Simulation summary

crystal, symmetry, case, theory, surface energy [J/m²]
PtRh, No. 166, "(11-20) facet, slab thickness = 5.5 Å", CHGNet 0.3.0 (machine-learned potential), 1.58